Simulation summary

| compound | symmetry | case | method | remark | static dielectric constant ε_0 |
|---|---|---|---|---|---|
| Ag₃F₇Sn | #8 | at 2 GPa | DFT-r2SCAN | - | 9 |
| CaIO₆RbSr | #146 | - | r2SCAN+D4 | - | 9 |
| B₂InLuO₆ | #148 | - | DFT-PBEsol | - | 11 |
| Na2Mg2SbBi | P4mm | - | DFT-PBEsol | doubtful | 19 |